Simulation summary

BC* dissociation into B* and C* on the Al-terminated Al3Ti(110) surface was studied in rev-vdW-DF2 (remark: not checked against measurements; the surface itself rearranges), where its ΔE_rxn (species adsorbed separately) equals 1.61 eV.
The reaction [C2H5S]* + Hf(NMe2)4 → NMe2* + [C2H5S]Hf(NMe2)3 (Hf(NMe2)4 = tetrakis(dimethylamido)hafnium) at a full inhibitor layer of diethyl sulfide (bound by Et2S → C2H5S* + C2H5*; 2.5 per nm²) on Ru(0001) (clean surface) (1.57 nm² supercell) was studied in optB88-vdW//r2SCAN+rVV10 (remark: not checked against measurements), where its E(separated products) − E(separated reactants) equals 1.71 eV.
Within rev-vdW-DF2, Al(CH3)2_ads + MoF6_ads → Al(CH3)2F_ads + MoF5_ads over Mo(111) (remark: this method puts whole depositions too far uphill) is found to have a ΔE_rxn (species adsorbed separately) of -2.92 eV.
The reaction Si-H + HF → Si-F + H2 of one molecule with one Si-H bond in hydrogenated amorphous silicon, with 10% H (modelled as H12Si108) (at one 1.49 Å bond picked for a low transition state, with the attacked Si bonded to H at 1.49, H at 1.49, Si at 2.30 and Si at 2.30 Å, and the leaving H to Si at 1.49 Å, the 1st of 2 such) was studied in r2SCAN+rVV10 (remark: this method missed its lab check on reaction energies; a learned potential made the glass; some cells of the glass have a lower form), where its net reaction energy (zero at infinitely separated molecule and glass, byproduct evolved as free gas, exothermic negative) equals -1.03 eV.
Within optB88-vdW//rev-vdW-DF2, the reaction CH3O* → HCHO* + H* on Ru/Si-terminated CsCl-type RuSi(110) (remark: not checked against measurements) is found to have a ΔE_rxn (species adsorbed separately) of 0.63 eV.
Within rev-vdW-DF2, the surface reaction CCHCHCHC_ads → CCHCHCC_ads + H_ads on single-crystal Cu(111) (remark: not checked against measurements) is found to have a ΔE_rxn (species adsorbed separately) of 0.65 eV.
the surface reaction CH3CHCH2_ads → CH3CHCH_ads + H_ads on single-crystal Ir(111) was studied in rev-vdW-DF2 (remark: not checked against measurements), where its ΔE_rxn (species adsorbed separately) equals -0.23 eV.
Within r2SCAN+rVV10, the reaction [C6H5N]H* + MoF6 → [C6H5N]MoF5* + HF at a full inhibitor layer of aniline (bound by aniline → C6H6N* + ½ H2; 4.5 per nm²), less one molecule per cell, on clean (100) surface of TiN (1.78 nm² supercell) (remark: not checked against measurements) is found to have an E(separated products) − E(separated reactants) of -2.87 eV.
Within rev-vdW-DF2//r2SCAN+rVV10, the reaction O-H* + O-AlEt2* → (O)2AlEt* + C2H6 (later ligand exchange; following O-H* + AlEt3 → O-AlEt2* + C2H6; the grafted Al is bonded to one O and one OH of the surface) on amorphous InGaZnO4 with 6.9 OH per nm² (1.16 nm² cell) (remark: not checked against measurements; one patch of a glass that a learned potential made) is found to have a reaction energy to separated products at the most favourable site found of -0.65 eV.
Within rev-vdW-DF2, splitting of chemisorbed SiF2I into adsorbed SiFI and a fluorine adatom on Si-terminated TaSi2(10-12) (remark: not checked against measurements) is found to have a ΔE_rxn (species adsorbed separately) of 0.47 eV.
The reaction tBuCOOH → O2CtBu* + H* (by O-H scission; tBuCOOH = pivalic acid) on a-Al2O3 with a surface OH coverage of 7.2 per nm² (1.11 nm² supercell) was studied in ωB97M-V//r2SCAN+rVV10 (remark: not checked against measurements; one patch of a glass that a learned potential made; the slab has a lower form), where its ΔE, separated reactants → adsorbed products, annealed surface equals -1.68 eV.
Within r2SCAN+rVV10, the reaction [C4H9O3P]H* + MoCl5 → [C4H9O3P]MoCl4* + HCl at a full inhibitor layer of butylphosphonic acid (bound by BuPO3H2 + OH* → PC4H10O3* + H2O; 3.4 per nm²) on a-SiO2 with a surface OH coverage of 4.1 per nm² (1.45 nm² supercell) (remark: not checked against measurements; a chelated product may be lower; one patch of a glass that a learned potential made; the slab has a lower form) is found to have a ΔE_r for forming the adsorbed products from the non-interacting reactants of -0.64 eV and an E(separated products) − E(separated reactants) of 0.03 eV.
Within RPBE//r2SCAN+rVV10, the etch step (*F)3(*O)2(*OH)HfF → the surface without it + HfF4(g) (HfF4 leaving; once the site has reacted with 4 HF) on clean monoclinic HfO2(001) surface (1.06 nm² surface cell) (remark: not checked against measurements; the surface is metastable, as it has a lower form) is found to have a reaction energy including product desorption of 1.00 eV and a ΔE_des of the gaseous product of 1.21 eV.
bond scission in CH3NC* to give CH3N* and a carbon adatom on the Al-terminated (110) facet of γ-TiAl was studied in optB88-vdW//rev-vdW-DF2 (remark: not checked against measurements), where its ΔE_rxn (species adsorbed separately) equals -0.76 eV.
Within r2SCAN+rVV10, the reaction AlMe3 → AlMe2* + Me* (dissociative adsorption) on bare Si(100), with buckled dimers (p(2×2)) (1.18 nm² supercell) (remark: not checked against measurements) is found to have a reaction energy ΔE (separated reactants → product) of -2.72 eV and a reaction energy (from the separated reactants to the product, at the best site found) of -2.86 eV.
The reaction Br* + H* → HBr(g) (recombinative desorption) at two neighbouring atoms of a step's edge (Si-Br and Ge-H) on otherwise H-covered Si(001)-2×1 with unrebonded SB steps (4.73 nm² cell) was studied in r2SCAN+rVV10 (remark: not checked against measurements; a state with two lone dangling bonds may have a lower, spin-polarized form; its electronic state is in doubt), where its ΔE_rxn (separated products) equals 2.88 eV.
Within r2SCAN+rVV10, the reaction [C5H7O2]* + Mo(MeCp)(CO)2(NO) → [C5H7O2]Mo(MeCp)(CO)(NO)* + CO (Mo(MeCp)(CO)2(NO) = dicarbonyl(methylcyclopentadienyl)(nitrosyl)molybdenum) at a full inhibitor layer of acetylacetone (enol) (bound by Hacac → C5H7O2* + ½ H2; 2.7 per nm²) on bare W(110) (1.48 nm² cell) (remark: not checked against measurements; the separated products may be too high) is found to have an E(separated products) − E(separated reactants) of 1.98 eV.
Within HSE06-D3(BJ)//r2SCAN+rVV10, the etch step *Ti + *OH + HCl(g) → *Ti-Cl + H2O(g) (HCl turning OH into H2O; once the site has reacted with 1 HCl) on pristine rutile TiO2(110) (1.15 nm² surface cell) (remark: not checked against measurements; sensitive to the slab's thickness) is found to have an energy of reaction between the separated reactants and the separated products of 0.69 eV, a minimum ΔE_rxn over the sites sampled (separated reactants → separated products) of 0.12 eV and a reaction energy from the separated reactants to the adsorbed products, before desorption of -1.16 eV.
Within ωB97M-V//r2SCAN+rVV10, the reaction [C2H3O2]* + Ru(tmm)(CO)3 → [C2H3O2]Ru(tmm)(CO)2* + CO (Ru(tmm)(CO)3 = tricarbonyl(trimethylenemethane)ruthenium) at a full inhibitor layer of acetic acid (bound by AcOH + OH* → C2H3O2* + H2O; 4.5 per nm²), less one molecule per cell, on hydroxylated monoclinic ZrO2(-111), with 4.5 bridging OH per nm² (1.33 nm² cell) (remark: not checked against measurements) is found to have a ΔE_r for forming the adsorbed products from the non-interacting reactants of -0.04 eV and an E(separated products) − E(separated reactants) of 0.54 eV.
Within RPBE//rev-vdW-DF2, the reaction HCHO* → HCO* + H* on Si-terminated hexagonal MoSi2(10-11) (remark: not checked against measurements) is found to have a ΔE_rxn (species adsorbed separately) of 0.47 eV.
scission of chemisorbed Ni(CH2CHCH) into adsorbed Ni and adsorbed CH2CHCH on Si-terminated NiSi2(111) was studied in optB88-vdW//rev-vdW-DF2 (remark: this method puts whole depositions too far uphill), where its ΔE_rxn (species adsorbed separately) equals -0.41 eV.
Within r2SCAN+rVV10//rev-vdW-DF2, SiCl3CH3(ads) → SiCl2CH3(ads) + Cl(ads) on TiSi(210) (Si termination, b < c < a setting) (remark: not checked against measurements) is found to have a ΔE_rxn (species adsorbed separately) of -1.27 eV.
Within rev-vdW-DF2, the reaction Al(C2H5)Cl* → Al(C2H5)* + Cl* on Al-terminated θ-CuAl2(001) (remark: this method puts whole depositions too far uphill) is found to have a ΔE_rxn (species adsorbed separately) of 0.23 eV.
The reaction Hf-O + HF → Hf-F + H-O of one molecule with one Hf-O bond in Hf2Si2O5N2 with an amorphous structure (one site chosen for a low-lying TS, d(Hf–O) = 2.02 Å, ∠Hf–O–Hf = 104°, 6 O on the attacked Hf, 2 Hf on the leaving O) was studied in PBE0-D3(BJ) on r2SCAN+rVV10 geometries (remark: the same calculation in r2SCAN+rVV10 missed its lab check on reaction energies; a learned potential made the glass; other bonds change too; the search is unsure in glasses with a metal; the molecule falls apart with no barrier; the attacked bond doesn't fully break; includes a lasting rearrangement of the glass), where its reaction energy relative to the gas-phase molecule and the pristine glass (negative = exothermic) equals -2.03 eV.